Calculated properties

At the HSE06 level, VRuNiGa(100) surface (I-4m2, #119) (7.6 Å thick) shows a DOS near E_F (about ±0.2 eV) of 0.449 states/eV per atom.
According to BLYP, a (100) film of CaRuCuSi2 (thickness ~8 Å, La replacing the outermost Ca atoms) (remark: doubtful) has a DOS near E_F (about ±0.2 eV) of 0.521 states/eV per atom.
At the LDA level, RhCu8(110) surface (I4/mmm, #139) (5.4 Å thick) shows a DOS near E_F (about ±0.2 eV) of 0.427 states/eV per atom.
According to HSE06, the (11-20) surface of PtAgBi6 (R-3) (7.0 Å film) has a DOS near E_F (about ±0.2 eV) of 0.315 states/eV per atom.
At the PBEsol level, Nb3CN2(10-10) surface (P-62m, #189) (13.3 Å thick) shows a DOS near E_F (about ±0.2 eV) of 0.568 states/eV per atom.
According to r²SCAN+rVV10, Ti5TaCo6(010) surface (Cmmm, #65) (18.8 Å thick) (remark: doubtful) has a DOS near E_F (about ±0.2 eV) of 0.665 states/eV per atom, a DOS spin polarization near E_F of 56.77 % and a largest on-site spin moment of 1.432 μB.
At the PBEsol level, W2Mo (Cmcm, #63) shows a DOS near E_F (about ±0.2 eV) of 0.506 states/eV per atom.
According to r²SCAN+rVV10, Co2PtNi2Al5(110) surface (P4/mmm, #123) (8.0 Å thick) has a DOS near E_F (about ±0.2 eV) of 0.502 states/eV per atom.
At the r²SCAN+SOC level, TiPtAuCu(100) surface (I-4m2, #119) (7.8 Å thick) shows a DOS near E_F (about ±0.2 eV) of 0.805 states/eV per atom.
At the PBEsol level, inverse trirutile WV2O6(100) surface (7.0 Å thick) shows a DOS near E_F (about ±0.2 eV) of 0.381 states/eV per atom, a DOS spin polarization near E_F of 66.81 % and a largest on-site spin moment of 1.334 μB.
According to PBEsol, Pt2Pd(110) surface (I4/mmm, #139) (3.9 Å thick) (remark: doubtful) has a DOS near E_F (about ±0.2 eV) of 1.838 states/eV per atom.
At the HSE06 level, MnRhAs(11-20) surface (P63mc, #186) (4.0 Å thick) shows a DOS near E_F (about ±0.2 eV) of 0.404 states/eV per atom, a DOS spin polarization near E_F of -10.08 % and a largest on-site spin moment of 4.360 μB.
At the r2SCAN level, RhZn8(100) surface (I4/mmm, #139) (8.2 Å thick) (remark: doubtful) shows a DOS near E_F (about ±0.2 eV) of 0.310 states/eV per atom.
At the PBEsol level, body-centered cubic vanadium(001) surface (5.9 Å thick) shows a DOS near E_F (about ±0.2 eV) of 1.601 states/eV per atom, a DOS spin polarization near E_F of 45.98 % and a largest on-site spin moment of 0.705 μB.
At the r2SCAN level, the (001) surface of Ta5Mo2 (I4/mmm) (11.4 Å film) shows a DOS near E_F (about ±0.2 eV) of 0.847 states/eV per atom.
According to HSE06, La8AgCu2(110) surface (C2/m, #12) (9.9 Å thick) has a DOS near E_F (about ±0.2 eV) of 0.930 states/eV per atom.